one molybdenum atom on free-standing monolayer 1H-WSe₂ with one tungsten vacancy; HSE06+rVV10 on r²SCAN+rVV10 geometries (remark: not checked against measurements; a trap on the path costs more to leave; from below, a trap on the path costs more to leave; leaving the opening costs more; this method shows no barrier at that structure); barrier to pass through the sheet from where it lands (from above) -0.04 eV; barrier to pass through the sheet from where it lands (from below) -0.03 eV
one Co atom on suspended single-layer 1H-WSe₂ with a vacancy cluster of one W plus three nearest-neighbour Se atoms, cut from the top face; rev-vdW-DF2 on r²SCAN+rVV10 geometries (remark: not checked against measurements; assumes that the spin changes freely; leaving the opening costs more); barrier to pass through the sheet from where it lands (from above) 0.24 eV
one Mn atom on defect-free freestanding single-layer 1T-PtSe₂; r²SCAN+rVV10 (remark: not checked against measurements; may not be converged; a trap on the path costs more to leave; assumes that the spin changes freely); barrier to pass through the sheet from where it lands 1.04 eV
one tin atom on an unsupported 1H-MoS₂ monolayer with two neighbouring columns of sulfur removed; r²SCAN+rVV10 (remark: not checked against measurements); barrier to pass through the sheet from where it lands 2.46 eV
single Fe atom on free-standing monolayer 1H-MoS₂ with a V_MoS6 vacancy complex (one Mo and its six S neighbours missing); r²SCAN+rVV10 (remark: not checked against measurements; the empty opening is metastable; the atom falls into the opening, which then holds it; leaving the opening costs more); barrier to pass through the sheet from where it lands 0.00 eV
one Ta atom on free-standing pristine monolayer 1H-MoS2; r²SCAN+rVV10 (remark: not checked against measurements; a trap on the path costs more to leave); barrier to pass through the sheet from where it lands 1.88 eV
Au single atom + V_S(top) + V_S(bottom), nearest pair, in free-standing 1T-HfS₂ monolayer; RPBE on r²SCAN+rVV10 geometries (remark: not checked against measurements; leaving the opening costs more); barrier to pass through the sheet from where it lands 1.63 eV
one Al atom on free-standing monolayer 1H-MoS2 with a 21.8° tilt boundary of pentagons and heptagons, with Mo-Mo bonds; rev-vdW-DF2 on r²SCAN+rVV10 geometries (remark: not checked against measurements; the top is a crossing of two electronic states; a trap on the path costs more to leave; assumes that the spin changes freely; leaving the opening costs more; this method shows no barrier at that structure); barrier to pass through the sheet from where it lands -0.06 eV